Calculated properties

low-density a-InGaZnO$_4$ (ρ = 4.75 g/cm³), O atom (bonded to 1 In, 1 Ga and 1 Zn; to 2 In, 1 Ga and 1 Zn without the defect; 3.16 Å from the defect) at interstitial H (charge -1; as a hydroxyl; nearest metals Ga at 2.5 Å, Zn at 2.7 Å, In at 2.8 Å, In at 3.1 Å and In at 3.1 Å) by LAK on r2SCAN geometries (remark: such values missed their lab check; a learned potential made the glass; metals trap two of the electrons, and in HSE06 such forms are almost never as stable as charge +1; includes a lasting rearrangement of the glass; the sign means little, as η is near 1) -> ¹⁷O C_Q -2.98 MHz
methylated amorphous SiO$_2$ with 2.8 Si-CH$_3$/nm² and 1.4 OH/nm² (model of SiOCH), (2,4-dimethylpentadienyl)(ethylcyclopentadienyl)ruthenium adsorbed, 1.45 nm² cell by r2SCAN+rVV10 (remark: one patch of a glass that a learned potential made; the slab may have a lower form) -> nearest-neighbour distance from the molecule's Ru to surface H 2.49 angstrom, net Bader charge on the adsorbed molecule 0.07 e
beta-Si$_3$N$_4$, substitutional C on the Si site neighboring substitutional B on the Si site, in its lowest form at each charge by DD-r2SCAN (remark: the supercell may bias an open shell's anisotropy; not checked against measurements) -> algebraically smallest eigenvalue of P$_{ij}$, the elastic dipole tensor, in the 0 charge state (positive if the crystal expands) -32.5 eV, median of the three elastic dipole tensor eigenvalues for the defect with charge 0 (positive when the crystal tends to expand) -21.0 eV, maximum eigenvalue of the elastic dipole tensor P$_{ij}$ for q = 0 (positive = expansive) -4.4 eV
monoclinic HfO$_2$ (No. 14), Mo interstitial, net spin 2 μB at charge +4 and 1 μB at charge +3 by HSE06 (remark: the spin is unsure; an unsure charge correction; the host also self-traps holes; such barriers missed their lab check, and real ones can be far lower) -> ΔE$_b$ for hole capture, q = +3 (classical, from potential energy curves along the configuration coordinate) 0.36 eV, non-radiative hole-capture barrier by Marcus theory, starting from charge state +3 0.34 eV